ReSTe (space group P63mc) by optB88-vdW => electronic DOS in a window of about ±0.2 eV centered on the Fermi energy 0.784 states/eV per atom
NaCl-type PrP by GGA-PBE => electronic DOS in a window of about ±0.2 eV centered on the Fermi energy 3.101 states/eV per atom, average electron speed at the Fermi level 0.368 10⁵ m/s, spin polarization near the Fermi level 97.41 %, Hill shear modulus 44.52 GPa, Hill Young's modulus EH 107.9 GPa, elastic stiffness c11 161.5 GPa
SrFePt (space group Imma) by GGA-PBEsol => electronic DOS in a window of about ±0.2 eV centered on the Fermi energy 0.784 states/eV per atom, spin polarization near the Fermi level -50.99 %, largest local magnetic moment (spin contribution) 2.627 Bohr magnetons
CoAgAl₂ (space group P4/mmm, No. 123), under biaxial strain of -3% in the (001) plane by WC => electronic DOS in a window of about ±0.2 eV centered on the Fermi energy 0.380 states/eV per atom, spin polarization near the Fermi level 25.74 %, largest local magnetic moment (spin contribution) 0.399 Bohr magnetons
CuZr₂ (space group C2/m, No. 12), (010)-plane biaxial strain: -3.6%, cell clamped out of plane by GGA-PBEsol => electronic DOS in a window of about ±0.2 eV centered on the Fermi energy 0.962 states/eV per atom, strain-induced change in total energy 43.71 meV/atom, average in-plane normal stress (+ tensile, − compressive) -11.23 GPa
W₂N (space group P3̄1m, No. 162), under biaxial strain of +2% in the (0001) plane by GGA-PBEsol => electronic DOS in a window of about ±0.2 eV centered on the Fermi energy 0.455 states/eV per atom
Ag₂In (space group P6₃/mmc, No. 194) by GGA-PBEsol => electronic DOS in a window of about ±0.2 eV centered on the Fermi energy 0.258 states/eV per atom
TiNbCSi (space group R3m, No. 160), P = 6 GPa by revTPSS => electronic DOS in a window of about ±0.2 eV centered on the Fermi energy 0.560 states/eV per atom, average electron speed at the Fermi level 4.388 10⁵ m/s
MgGeSi₂N₄ (space group I4̄, No. 82) by GGA-PBE (remark: doubtful) => electronic DOS in a window of about ±0.2 eV centered on the Fermi energy 0.032 states/eV per atom
LaAuAl3 (space group I4mm) by GGA-PBE => electronic DOS in a window of about ±0.2 eV centered on the Fermi energy 0.265 states/eV per atom, Drude ħω_p (rms average over x, y and z) 4.009 eV, Drude plasma frequency for light polarized in the basal plane 4.120 eV, ħω_p,c 3.778 eV, product of resistivity and electron mean free path, averaged over directions 22.27 10⁻¹⁶ Ω m², bulk resistivity × MFP, basal plane 21.69 10⁻¹⁶ Ω m²
YPdGaO₄ (space group I4mm, No. 107) by GGA-PBE (remark: doubtful) => electronic DOS in a window of about ±0.2 eV centered on the Fermi energy 0.139 states/eV per atom
δ1-MoN by PBE+D3(BJ) => electronic DOS in a window of about ±0.2 eV centered on the Fermi energy 0.541 states/eV per atom, relative energy E_rel vs. the NiAs-type polymorph 92.51 meV/atom
eta2-AlCu (space group C2/m) by r2SCAN+D4 => electronic DOS in a window of about ±0.2 eV centered on the Fermi energy 0.192 states/eV per atom
NbW2Ge3Si3 (space group I4mm), +1% biaxial strain in the (100) plane by GGA-PBEsol => electronic DOS in a window of about ±0.2 eV centered on the Fermi energy 0.254 states/eV per atom, average in-plane normal stress (+ tensile, − compressive) 3.391 GPa
Hf2ZrMoN4 (space group P4mm), at 6 GPa by MS2 => electronic DOS in a window of about ±0.2 eV centered on the Fermi energy 0.417 states/eV per atom
Fe2STe, sheet by WC => electronic DOS in a window of about ±0.2 eV centered on the Fermi energy 0.727 states/eV per atom
Ta₂Ru₂NiCo₃ (space group C2/m, No. 12) by GGA-PBEsol => electronic DOS in a window of about ±0.2 eV centered on the Fermi energy 1.035 states/eV per atom
Fe2Si (space group P63/mmc), at 6 GPa by LDA => electronic DOS in a window of about ±0.2 eV centered on the Fermi energy 1.287 states/eV per atom, spin polarization near the Fermi level -34.19 %, largest local magnetic moment (spin contribution) 1.621 Bohr magnetons
Li2RhGa (space group F-43m), -3% biaxial strain in the (001) plane by GGA-PBEsol => electronic DOS in a window of about ±0.2 eV centered on the Fermi energy 0.323 states/eV per atom, average electron speed at the Fermi level 7.643 10⁵ m/s, average in-plane normal stress (+ tensile, − compressive) -2.473 GPa
ordered In₀.₅Ga₀.₅ (space group R3̄m, No. 166) by RPBE (remark: doubtful) => electronic DOS in a window of about ±0.2 eV centered on the Fermi energy 0.404 states/eV per atom
MnFe₄Co₂Ni₃ (space group P4mm, No. 99), keeping the MnFe₄Pd₂Ni₃ lattice by r²SCAN => electronic DOS in a window of about ±0.2 eV centered on the Fermi energy 0.743 states/eV per atom, spin polarization near the Fermi level -59.43 %, largest local magnetic moment (spin contribution) 3.708 Bohr magnetons
Re3Mn3In2C2 (space group P-4m2), -4.5% biaxial strain in the (001) plane by GGA-PBEsol (remark: not the ground state) => electronic DOS in a window of about ±0.2 eV centered on the Fermi energy 0.838 states/eV per atom, spin polarization near the Fermi level 0.04 %, largest local magnetic moment (spin contribution) 1.781 Bohr magnetons, strain-induced change in total energy 96.42 meV/atom, average in-plane normal stress (+ tensile, − compressive) -28.11 GPa
CoAgTe₄ (space group P2/m, No. 10) by LDA => electronic DOS in a window of about ±0.2 eV centered on the Fermi energy 0.585 states/eV per atom
Ge₂SbGaTe₅ (space group P3m1, No. 156), under biaxial strain of -1% in the (0001) plane by LDA => electronic DOS in a window of about ±0.2 eV centered on the Fermi energy 0.302 states/eV per atom
CaTaNb₂O₆ (space group Amm2, No. 38) by GGA-PBE => electronic DOS in a window of about ±0.2 eV centered on the Fermi energy 0.278 states/eV per atom
RuNiAl4 (space group R-3m), +1% biaxial strain in the (10-10) plane by GGA-PBEsol => electronic DOS in a window of about ±0.2 eV centered on the Fermi energy 0.545 states/eV per atom, strain-induced change in total energy 1.624 meV/atom, average in-plane normal stress (+ tensile, − compressive) 1.723 GPa
PtCu2Al (space group C2/m) by GGA-PBEsol => electronic DOS in a window of about ±0.2 eV centered on the Fermi energy 0.301 states/eV per atom, average electron speed at the Fermi level 8.380 10⁵ m/s
EuSnN₂ (space group P3m1, No. 156), under biaxial strain of +0.8% in the (0001) plane by GGA-PBE (remark: doubtful: the average over energy may be far from the value at the Fermi level itself, and can even change the other way) => electronic DOS in a window of about ±0.2 eV centered on the Fermi energy 1.104 states/eV per atom
FeCoNi2 (space group Pmmm) by GGA-PBEsol => electronic DOS in a window of about ±0.2 eV centered on the Fermi energy 0.870 states/eV per atom, average electron speed at the Fermi level 2.873 10⁵ m/s, spin polarization near the Fermi level -63.64 %, largest local magnetic moment (spin contribution) 2.614 Bohr magnetons, Drude ħω_p (rms average over x, y and z) 6.035 eV, product of resistivity and electron mean free path, averaged over directions 7.430 10⁻¹⁶ Ω m²
Ta₂Al₃ (space group P4/m, No. 83), keeping the Ta₂Ga₃ lattice by GGA-PBEsol => electronic DOS in a window of about ±0.2 eV centered on the Fermi energy 0.421 states/eV per atom, Hill shear modulus 89.63 GPa, Hill Young's modulus EH 226.9 GPa, elastic stiffness c11 267.1 GPa, elastic stiffness c12 101.9 GPa, elastic stiffness c13 120.2 GPa
Cu₂NI (space group C2, No. 5) by revPBE+D3(BJ) => electronic DOS in a window of about ±0.2 eV centered on the Fermi energy 0.684 states/eV per atom, average electron speed at the Fermi level 3.290 10⁵ m/s
ordered Sn₀.₃Si₀.₇ (space group R3m, No. 160), under biaxial strain of -2% in the (0001) plane by GGA-PBEsol (remark: doubtful) => electronic DOS in a window of about ±0.2 eV centered on the Fermi energy 0.099 states/eV per atom